DFT results

Crystal; Space group; Case; Functional; Remark; Result; measured
NaYS2; R-3m; -; PET-OMAD-S (machine-learned potential); -; "Hill shear modulus 32.26 GPa; E_VRH 78.84 GPa; Poisson's ratio (Hill) 0.222; longitudinal wave velocity of the polycrystalline aggregate 5.223 km s⁻¹; transverse acoustic velocity vT in polycrystalline form 3.123 km s⁻¹; Debye temperature from elastic constants 366.7 K"; -
ordered Mg0.25Cd0.75Te; P-43m; -; PBE+D3; doubtful: it includes the strain energy of another functional's geometry; enthalpy of mixing ΔH_mix from the F-43m end members CdTe and MgTe -0.307 meV per atom; -
diamond cubic Si; Fd-3m; at 2 GPa; DFT (PBEsol); without LO-TO splitting; highest Γ-point phonon frequency 520 cm⁻¹; Si (Fd-3m) at ambient pressure: highest zone-centre phonon 523 cm⁻¹ (298 K, Raman scattering)
zinc-blende GaP; F-43m; -1.2% biaxial strain in the (001) plane; PET-OMAD-S (machine-learned potential); -; "strain energy 2.315 meV per atom; mean in-plane stress (negative in compression) -1.529 GPa"; -
MgZnSSe; Pmm2; (010) in-plane biaxial strain of +1.6%; DFT (PBEsol); -; average volume per atom 22.8 Å3/atom; -
Na2F; P-3m1; -; AM05; -; "electronic density of states near the Fermi level (within about 0.2 eV) 0.156 states/eV per atom; mean Fermi velocity ⟨vF⟩ 8.281 10⁵ m/s"; -
ordered Sn0.25Si0.25Ge0.5; P-4m2; -; DFT (PBEsol); -; "elastic constant C44 48.95 GPa; Poisson's ratio (Hill) 0.241; Vickers hardness predicted by an empirical model 6.058 GPa; longitudinal wave velocity of the polycrystalline aggregate 4.885 km s⁻¹; transverse acoustic velocity vT in polycrystalline form 2.855 km s⁻¹; Debye temperature from elastic constants 324.0 K"; -
cubic Li2S; -; -; revPBE; -; wavenumber of the lowest-lying optical phonon at the Brillouin zone centre (negative if imaginary) 317.8 cm⁻¹; -